Calculated properties

An O atom (neighbours Ga at 1.83 Å (which has 4 O), Ga at 1.84 Å (4 O), Zn at 1.99 Å (4 O)) in a-InGaZnO4 at a low density of 4.75 g/cm³ (quenched, defect-free, sample ID 1) was studied in LAK ΔSCF on r²SCAN geometries (remark: not checked against measurements; a learned potential made the glass), where its core-level O 1s binding-energy shift (relative to its element's mean in the defect-free film) equals 0.54 eV.
An O atom (neighbours Ga at 1.81 Å (which has 4 O), Zn at 2.00 Å (5 O), In at 2.16 Å (5 O); 2.41 Å from the defect) at interstitial H (charge -1; as H on metal; nearest metals Zn at 1.6 Å, In at 2.1 Å, Ga at 2.7 Å, In at 2.8 Å and In at 3.3 Å) in amorphous In-Ga-Zn oxide (In:Ga:Zn = 2:2:1) was studied in HSE06 ΔSCF on r²SCAN geometries (remark: not checked against measurements; a learned potential made the glass; usually not the lowest form at this charge; includes a lasting rearrangement of the glass; without the cell's charged background, about 0.2 eV higher per unit of positive charge), where its core-level O 1s binding-energy shift (relative to its element's mean in the defect-free film) equals -0.70 eV.
An O atom (of a hydroxyl; neighbours Zn at 1.97 Å (which has 4 O), In at 2.23 Å (6 O), In at 2.30 Å (5 O); H at 0.987 Å; 0.99 Å from the defect) at interstitial H (charge -1; as a hydroxyl; nearest metals Zn at 2.5 Å, Ga at 2.8 Å, In at 2.8 Å, In at 3.0 Å and In at 3.0 Å) in amorphous In-Ga-Zn oxide (In:Ga:Zn = 2:1:1) was studied in LAK ΔSCF on r²SCAN geometries (remark: a learned potential made the glass; it may ionize in a larger cell; metals trap two of the electrons, and in HSE06 such forms are almost never as stable as charge +1; without the cell's charged background, about 0.2 eV higher per unit of positive charge), where its core-level O 1s binding-energy shift (relative to its element's mean in the defect-free film) equals 0.70 eV.
An O atom (bonded to 1 H at 0.96 Å and 3 Zr at 2.21 to 2.40 Å; bonded to the added H; 0.5 Å into the amorphous ZrO2 from the interface) at interstitial H (charge +1; at the interface) in a stack of a-ZrO2 on a-Al2O3 was studied in HSE06 ΔSCF (remark: atoms' shifts narrowly missed their lab check; one small model of the interface), where its core-level O 1s binding-energy shift (relative to the same atom without the defect) equals 2.68 eV.